Calculated properties

According to r2SCAN+rVV10, Pt9Ge2As6 (Fm-3m) has a ρ_calc of 11.77 g/cc, a cohesive energy of 5.08 eV per atom and a density of states at the Fermi level of 0.51 per eV per atom. At the r2SCAN+rVV10 level, Zr6Pb2N5 (#166) shows a ρ_calc of 8.47 g/cc, a cohesive energy of 6.65 eV per atom and a density of states at the Fermi level of 0.263 per eV per atom.